Computed values

According to Boltzmann equation in r2SCAN+U+rVV10, Mg₂TiCl₆ (magnesium titanium chloride) (Pnnm) (temperature: 300, grain: 20) has a mean fractional linewidth ⟨Γ/ω⟩ at T = 300 K from the r2SCAN+U phonon Boltzmann equation of 2.29 % and a proportion of κ_lat due to intermode phonon tunnelling at 300 K (Boltzmann transport, r²SCAN+U) of 13.12 %.

According to Boltzmann equation in r2SCAN+U, NiPd₄O₅ (nickel palladium oxide) (Ama2) (temperature: 300) has a mean fractional linewidth ⟨Γ/ω⟩ at T = 300 K from the r2SCAN+U phonon Boltzmann equation of 0.49 % and a proportion of κ_lat due to intermode phonon tunnelling at 300 K (Boltzmann transport, r²SCAN+U) of 1.57 %.

According to Boltzmann equation in r2SCAN+U, MoO(OH) (Pmn21) (temperature: 300) has a mean fractional linewidth ⟨Γ/ω⟩ at T = 300 K from the r2SCAN+U phonon Boltzmann equation of 0.54 % and a proportion of κ_lat due to intermode phonon tunnelling at 300 K (Boltzmann transport, r²SCAN+U) of 0.27 %.

At the Boltzmann equation in r2SCAN+U level, Mg₂NiO₃ (magnesium nickel oxide) (P-3m1) (temperature: 300) shows a mean fractional linewidth ⟨Γ/ω⟩ at T = 300 K from the r2SCAN+U phonon Boltzmann equation of 0.95 % and a proportion of κ_lat due to intermode phonon tunnelling at 300 K (Boltzmann transport, r²SCAN+U) of 1.47 %.

At the Boltzmann equation in r2SCAN+U level, CoMnCr4O8 (F-43m) (temperature: 300) shows a mean fractional linewidth ⟨Γ/ω⟩ at T = 300 K from the r2SCAN+U phonon Boltzmann equation of 0.50 % and a proportion of κ_lat due to intermode phonon tunnelling at 300 K (Boltzmann transport, r²SCAN+U) of 1.00 %.

At the Boltzmann equation in r2SCAN+U level, ZrW₃O₈ (zirconium tungsten oxide) (Pm-3m) (temperature: 300) shows a mean fractional linewidth ⟨Γ/ω⟩ at T = 300 K from the r2SCAN+U phonon Boltzmann equation of 1.49 % and a proportion of κ_lat due to intermode phonon tunnelling at 300 K (Boltzmann transport, r²SCAN+U) of 3.86 %.

At the Boltzmann equation in r2SCAN+U level, AlW(BO₃)₂ (R-3) (temperature: 300, grain: 20) shows a mean fractional linewidth ⟨Γ/ω⟩ at T = 300 K from the r2SCAN+U phonon Boltzmann equation of 0.56 % and a proportion of κ_lat due to intermode phonon tunnelling at 300 K (Boltzmann transport, r²SCAN+U) of 0.80 %.

At the Boltzmann equation in r2SCAN+U level, La₇Mo₇O₃₀ (lanthanum molybdenum oxide) (R-3) (temperature: 300) shows a mean fractional linewidth ⟨Γ/ω⟩ at T = 300 K from the r2SCAN+U phonon Boltzmann equation of 2.49 % and a proportion of κ_lat due to intermode phonon tunnelling at 300 K (Boltzmann transport, r²SCAN+U) of 22.61 %.

According to Boltzmann equation in r2SCAN+U, Zn4MnO5 (I-4) (temperature: 300) has a mean fractional linewidth ⟨Γ/ω⟩ at T = 300 K from the r2SCAN+U phonon Boltzmann equation of 0.78 % and a proportion of κ_lat due to intermode phonon tunnelling at 300 K (Boltzmann transport, r²SCAN+U) of 1.23 %.

At the Boltzmann equation in r2SCAN+U level, Ba₂VWO₆ (barium vanadium tungsten oxide) (Fm-3m) (temperature: 300) shows a mean fractional linewidth ⟨Γ/ω⟩ at T = 300 K from the r2SCAN+U phonon Boltzmann equation of 1.30 % and a proportion of κ_lat due to intermode phonon tunnelling at 300 K (Boltzmann transport, r²SCAN+U) of 2.00 %.

According to Boltzmann equation in r2SCAN+U, TlCuO (thallium copper oxide) (I-4m2) (temperature: 300) has a mean fractional linewidth ⟨Γ/ω⟩ at T = 300 K from the r2SCAN+U phonon Boltzmann equation of 8.89 %.

According to Boltzmann equation in r2SCAN+U, CuCrO2 (P63/mmc) (temperature: 300) has a mean fractional linewidth ⟨Γ/ω⟩ at T = 300 K from the r2SCAN+U phonon Boltzmann equation of 0.80 % and a proportion of κ_lat due to intermode phonon tunnelling at 300 K (Boltzmann transport, r²SCAN+U) of 0.33 %.

At the Boltzmann equation in r2SCAN+U level, Mg₃NiO₄ (magnesium nickel oxide) (Pm-3m) (temperature: 300) shows a mean fractional linewidth ⟨Γ/ω⟩ at T = 300 K from the r2SCAN+U phonon Boltzmann equation of 0.90 % and a proportion of κ_lat due to intermode phonon tunnelling at 300 K (Boltzmann transport, r²SCAN+U) of 2.00 %.

At the Boltzmann equation in r2SCAN+U level, MgNiO₂ (magnesium nickel oxide) (R-3m) (temperature: 300) shows a mean fractional linewidth ⟨Γ/ω⟩ at T = 300 K from the r2SCAN+U phonon Boltzmann equation of 1.07 % and a proportion of κ_lat due to intermode phonon tunnelling at 300 K (Boltzmann transport, r²SCAN+U) of 0.99 %.

At the Boltzmann equation in r2SCAN+U level, Cs₂MnO₄ (cesium manganese oxide) (Pnma) (temperature: 300) shows a mean fractional linewidth ⟨Γ/ω⟩ at T = 300 K from the r2SCAN+U phonon Boltzmann equation of 37.6 %.

According to Boltzmann equation in r2SCAN+U, Mg3VO4 (Pm-3m) (temperature: 300) has a mean fractional linewidth ⟨Γ/ω⟩ at T = 300 K from the r2SCAN+U phonon Boltzmann equation of 0.69 % and a proportion of κ_lat due to intermode phonon tunnelling at 300 K (Boltzmann transport, r²SCAN+U) of 1.32 %.

At the Boltzmann equation in r2SCAN+U level, WBO3 (R-3c) (temperature: 300, grain: 20) shows a mean fractional linewidth ⟨Γ/ω⟩ at T = 300 K from the r2SCAN+U phonon Boltzmann equation of 0.61 % and a proportion of κ_lat due to intermode phonon tunnelling at 300 K (Boltzmann transport, r²SCAN+U) of 0.88 %.

According to Boltzmann equation in r2SCAN+U, CuPdO₂ (copper palladium oxide) (I4₁22) (temperature: 300) has a mean fractional linewidth ⟨Γ/ω⟩ at T = 300 K from the r2SCAN+U phonon Boltzmann equation of 0.53 % and a proportion of κ_lat due to intermode phonon tunnelling at 300 K (Boltzmann transport, r²SCAN+U) of 0.32 %.

According to Boltzmann equation in r2SCAN+U, Na₅NiO₄ (sodium nickel oxide) (Pbca) (temperature: 300) has a mean fractional linewidth ⟨Γ/ω⟩ at T = 300 K from the r2SCAN+U phonon Boltzmann equation of 3.10 % and a proportion of κ_lat due to intermode phonon tunnelling at 300 K (Boltzmann transport, r²SCAN+U) of 26.00 %.

According to Boltzmann equation in r2SCAN+U, Cs₄Cu₂HgO₄ (cesium copper mercury oxide) (C2/m) (temperature: 300) has a mean fractional linewidth ⟨Γ/ω⟩ at T = 300 K from the r2SCAN+U phonon Boltzmann equation of 8.10 %.

According to Boltzmann equation in r2SCAN+U, Ni₂Cr₂Ti₂O₉ (nickel chromium titanium oxide) (P-3c1) (temperature: 300) has a mean fractional linewidth ⟨Γ/ω⟩ at T = 300 K from the r2SCAN+U phonon Boltzmann equation of 1.78 % and a proportion of κ_lat due to intermode phonon tunnelling at 300 K (Boltzmann transport, r²SCAN+U) of 6.26 %.

According to Boltzmann equation in r2SCAN+U, Ra₂FeWO₆ (radium iron tungsten oxide) (I4/mmm) (temperature: 300) has a mean fractional linewidth ⟨Γ/ω⟩ at T = 300 K from the r2SCAN+U phonon Boltzmann equation of 1.92 % and a proportion of κ_lat due to intermode phonon tunnelling at 300 K (Boltzmann transport, r²SCAN+U) of 4.84 %.

At the Boltzmann equation in r2SCAN+U level, CuPtO₂ (copper platinum oxide) (Pmna) (temperature: 300) shows a mean fractional linewidth ⟨Γ/ω⟩ at T = 300 K from the r2SCAN+U phonon Boltzmann equation of 0.59 % and a proportion of κ_lat due to intermode phonon tunnelling at 300 K (Boltzmann transport, r²SCAN+U) of 0.20 %.

At the Boltzmann equation in r2SCAN+U level, Cr₂TiV₂O₁₀ (chromium titanium vanadium oxide) (P2₁/m) (temperature: 300) shows a mean fractional linewidth ⟨Γ/ω⟩ at T = 300 K from the r2SCAN+U phonon Boltzmann equation of 1.10 % and a proportion of κ_lat due to intermode phonon tunnelling at 300 K (Boltzmann transport, r²SCAN+U) of 6.97 %.